First-principles data

Task: estimate the rev-vdW-DF2 result for a neutral S vacancy (VS) in Y₆SiTe₃S₂ in C2/m, monoclinic (simulation box of 36 atoms).
Answer: near-Fermi-level density of states (DOS, window half-width ≈ 0.4 eV) 0.419 states/eV per atom

Q: What does r²SCAN+SOC give for B2 ruthenium monosilicide?
A: The near-Fermi-level density of states (DOS, window half-width ≈ 0.4 eV) is 0.147 states/eV per atom.

Q: What does PBEsol give for a neutral C interstitial in Pd4Bi3 in I4/mmm (35-atom cell)?
A: The near-Fermi-level density of states (DOS, window half-width ≈ 0.4 eV) is 0.404 states/eV per atom.

Q: What does r2SCAN give for TiFeCo4 in F-43m (remark: doubtful)?
A: The near-Fermi-level density of states (DOS, window half-width ≈ 0.4 eV) is 0.979 states/eV per atom, the spin polarization near the Fermi level is -55.36 % and the maximum spin magnetic moment on a single atom is 3.102 μ_B.

Q: What does r²SCAN+rVV10 give for Mn replacing Pd (MnPd) in PdCu₆Zn intermetallic in P6̄m2, hexagonal (1 out of 6)?
A: The near-Fermi-level density of states (DOS, window half-width ≈ 0.4 eV) is 0.315 states/eV per atom, the spin polarization near the Fermi level is -1.02 %, the cell spin magnetic moment is 4.281 μ_B and the maximum spin magnetic moment on a single atom is 4.022 μ_B.

Q: What does optB88-vdW give for Se replacing S (SeS) (site 6 of 8) in ordered TaW₀.₅Mo₀.₅S₄ in P3m1, trigonal (1 out of 32)?
A: The near-Fermi-level density of states (DOS, window half-width ≈ 0.4 eV) is 0.333 states/eV per atom.

Task: estimate the PBEsol result for a neutral Pt-on-Fe antisite in FePt4Ni3 in I4/mmm (32-atom cell).
Answer: near-Fermi-level density of states (DOS, window half-width ≈ 0.4 eV) 1.263 states/eV per atom, spin polarization near the Fermi level -27.99 %, cell spin magnetic moment 22.57 μ_B and maximum spin magnetic moment on a single atom 3.120 μ_B

Q: What does optB88-vdW give for AuInTe4 in P-1?
A: The near-Fermi-level density of states (DOS, window half-width ≈ 0.4 eV) is 0.402 states/eV per atom.

Q: What does HSE06 give for a neutral Ag vacancy (VAg) in NbCo₄Ag intermetallic in F4̄3m, cubic (simulation box of 24 atoms)?
A: The near-Fermi-level density of states (DOS, window half-width ≈ 0.4 eV) is 0.364 states/eV per atom, the spin polarization near the Fermi level is -6.59 %, the cell spin magnetic moment is 23.86 μ_B and the maximum spin magnetic moment on a single atom is 2.032 μ_B.

Q: What does OFR2 give for Ta substituting for Rh in CsCl-type RhIn in Pm-3m (3.12% Ta)?
A: The near-Fermi-level density of states (DOS, window half-width ≈ 0.4 eV) is 0.472 states/eV per atom.

Q: What does r²SCAN+SOC give for As replacing Ge (AsGe) in La₄GeTe₃ in Cmmm, orthorhombic (1 out of 4)?
A: The near-Fermi-level density of states (DOS, window half-width ≈ 0.4 eV) is 0.471 states/eV per atom.

Task: estimate the r²SCAN+D4 result for In replacing Cu (InCu) (site 1 of 2) in strontium copper oxide (Sr₂Cu₃O₅) in Cmmm, orthorhombic (1 out of 12).
Answer: near-Fermi-level density of states (DOS, window half-width ≈ 0.4 eV) 0.202 states/eV per atom